* Cd4HgTe5 in I-4m2, (100) surface, 4.6 Å film: rev-vdW-DF2 electron affinity (EA) 3.50 eV
* rhombohedral Pb3MgS2Se2 (11-20) in R3m, no. 160, 8.2 Å slab: hybrid DFT (HSE06) electron affinity (EA) 3.06 eV
* rhombohedral IrKS2 (11-20) in R-3m, no. 166, 7.4 Å slab: hybrid DFT (HSE06) electron affinity (EA) 2.73 eV
* rhombohedral Hg3CdS2Te2 (11-20) in R3m, no. 160, 4.4 Å slab: DFT (LDA) electron affinity (EA) 4.10 eV
* trigonal VMnInF6 (11-20) in P312, no. 149, 8.2 Å slab: HISS electron affinity (EA) 2.97 eV
* MgLa2MnO6 in R-3, (11-20) surface, 11.0 Å film: DFT (r2SCAN) electron affinity (EA) 4.13 eV
* monoclinic ordered Sn0.5Ge0.25Si0.25 (0 1 0) in Pm, no. 6, H-passivated thin film, t = 6.4 Å: DFT (r2SCAN) electron affinity (EA) 3.13 eV
* corundum-type In2S3 (10-10), 5.7 Å slab: PBEsol+D3(BJ) electron affinity (EA) 4.38 eV